According to PBE, NiAl2In (space group P2/m) (-2.4% biaxial strain parallel to (001)) has a d_max from In to its first coordination shell of 2.983 Å and a strain perpendicular to the (001) plane of 1.923 %.